First-principles data

formula  case  functional  remark  percentage contribution of vanadium to the conduction band minimum (CBM) [%]  conduction-band-edge spin splitting ΔE_c (minority − majority) [eV]
V-doped 4H-SiC (P6₃mc, 1.3×10²¹ cm⁻³, 2.78% of C sites substituted)  periodic array of neutral dopants, hexagonal site beside 4 Si, at the undoped r2SCAN lattice, site symmetry m, no SOC  HSE06 on r²SCAN geometries  not checked against measurements; another form is close in energy, and other methods may prefer it  7.8  0.018